Measurements on KTaO3 (phase not stated) find a highest zone-centre phonon of 837 cm⁻¹ (12 K, LO4 mode, infrared). When potassium tantalum oxide (R-3, No. 148) is calculated with PET-OMAD-S (machine-learned potential) (remark: without LO-TO splitting), the highest optical phonon frequency at Γ is 761 cm^-1.
When LiNbO3-type magnesium metatitanate (R3c, No. 161) is calculated with DFT-r2SCAN (remark: doubtful), the effective mass of electrons is 1.92 mₑ.
When GaAlBP3 (C222_1, No. 20) is calculated with DFT-r2SCAN, the mean atomic volume is 17.1 Å³/atom.
We ran WC on Cu2ZnSiS3Se (Cm, No. 8) and found that its theoretical VBM–CBM gap is 0.94 eV.
We ran revTPSS on Sn3S5Te (P3m1, No. 156) (cell parameters taken from Zr3S5Te) and found that its density of states within about 0.2 eV of the Fermi energy is 0.164 states/eV per atom.
We ran DFT-PBEsol on Zr2Ti2Pd3PtSi4 (Fmm2, No. 42) and found that its directionally averaged hole effective mass (harmonic mean) is 0.721 mₑ, its G_VRH is 64.10 GPa, its aggregate Young's modulus Y (VRH) is 169.5 GPa, its frequency of the highest optical mode at Γ in the computed cell is 340.8 cm^-1, its enthalpy of mixing ΔH_mix from the P-4m2 end members ZrTiPt2Si2 and ZrTiPd2Si2 is 0.483 meV atom⁻¹ and its polycrystalline Poisson's ratio ν (Hill average) is 0.322.
When BaSbAs (Amm2, No. 38) (at 1.5 GPa) is calculated with vdW-DF (remark: doubtful), the density of states within about 0.2 eV of the Fermi energy is 0.302 states/eV per atom.
When LaBiO4 (I41/a) is calculated with r2SCAN+D3(BJ), the theoretical Eg (direct) is 1.726 eV.
We ran DFT-PBEsol on Ag2HgGeSe3Te (Cm, No. 8) (at 2 GPa) (remark: without LO-TO splitting) and found that its highest optical phonon frequency at Γ is 276 cm^-1.
We ran HSE06+D3(BJ) on Bi2Sb2S3Te3 (R-3m) (+6.75% shear strain between [1-100] and [0001]) and found that its strain energy per atom is 14.45 meV atom⁻¹ and its shear stress is 2.531 GPa.
When CdGePAs (I2_12_12_1, No. 24) is calculated with DFT-HSE06, the ΔHf is -0.16 eV/atom.
We ran PET-OMAD-S (machine-learned potential) on SrZn5 (P6/mmm, No. 191) (remark: without LO-TO splitting) and found that its highest optical phonon frequency at Γ is 206 cm^-1.
We ran DFT-PBEsol on BaScSb (P4/nmm, No. 129) and found that its frequency of the highest optical mode at Γ in the computed cell is 226.4 cm^-1.
We ran DFT-PBEsol on TaNb2Pd3 (P4/mmm, No. 123) and found that its ΔHf is -0.33 eV/atom.
We ran PET-OMat-S+D3(BJ) (machine-learned potential) on SrZnAsI (R-3m, No. 166) (cell parameters taken from CaZnAsI) and found that its wavenumber of the lowest-lying optical phonon at the Brillouin zone centre (negative if imaginary) is 29.50 cm^-1.
We ran M06-2X on Sr3Ca3GeO8 (C2/m, No. 12) (biaxially strained by +3% in the (001) plane) and found that its theoretical Eg (direct) is 6.033 eV.